DFT results

Crystal  Space group  Method  Remark  E_form [eV per atom]
IrV11  #71  OFR2  doubtful: it includes the strain energy of another functional's geometry  -0.20